formula & space group & method & average volume per atom [A^3/atom] \\
\hline
Ba4La4SbAs3 & Amm2 & r2SCAN & 34.9 \\